AlTi2N3 (P-3m1) / DFT-r2SCAN / largest atom-resolved magnetic moment: 0.06 μB / magnetisation μ0M: 0.06 T / absolute value of the spin polarization at EF: 10 %
Ca₃Co₂O₅ (Pmn2₁) / r2SCAN+U / computed E_gap: 1.6 eV
Ag₄(SeO₃)Se (P2₁3) / DFT-HSE06 / formation enthalpy: -0.4 eV per atom
Mn₃Fe₈O₁₆ (P2) / r2SCAN+U / mass density: 4.87 g cm⁻³ / energy relative to the most stable decomposition products: 46 meV per atom
GaGeBi₂ (P-3m1) / r2SCAN+rVV10 / mass density: 7.26 g cm⁻³ / energy relative to the most stable decomposition products: 202 meV per atom / cohesion energy: 2.84 eV per atom / electronic density of states at the Fermi level N(EF): 0.24 per eV per atom
TiMoCo₂Ge₂ (I-42d) / r2SCAN+rVV10 / mass density: 7.83 g cm⁻³ / energy relative to the most stable decomposition products: -31 meV per atom / cohesion energy: 5.28 eV per atom
Pu5AgHg2 (Pn-3m) / DFT-r2SCAN / atomic volume: 25 Å³ per atom
CoRuO₂(BO₃) (P2₁/c) / r2SCAN+U / net spin moment: 0.1 Bohr magnetons per atom
Na₂FeAlMo₂O₁₀ (P-6m2) / r2SCAN+U / formation enthalpy: -2.1 eV per atom
Pd₂AuGaO₅ (C2/m) / DFT-r2SCAN / atomic volume: 12 Å³ per atom
NaAgSc₂Se₄ (R-3m) / DFT-r2SCAN / elastic shear modulus: 20 GPa / Young's modulus: 54 GPa
LiCaAs (Pnma), (210) surface / DFT-r2SCAN / IP: 4.3 eV
Cu5Ti5Ta4NbO25 (C2/m) / DFT-r2SCAN / elastic shear modulus: 23 GPa / Young's modulus: 64 GPa
FeRu₂P₃ (Pnma) / DFT-r2SCAN / mass density: 7.55 g cm⁻³ / energy relative to the most stable decomposition products: 0 meV per atom / cohesion energy: 5.14 eV per atom / electronic density of states at the Fermi level N(EF): 0.13 per eV per atom
Rh₃V₂O₁₀ (P4₂/mnm) / r2SCAN+rVV10 (remark: the magnetic order is undecided) / net spin moment: 0.1 Bohr magnetons per atom
Rb₂Ba₃Fe₄WO₁₃ (P6₃mc) / r2SCANh / computed minimum direct band gap: 3.25 eV / mass density: 5.69 g cm⁻³ / energy relative to the most stable decomposition products: 40 meV per atom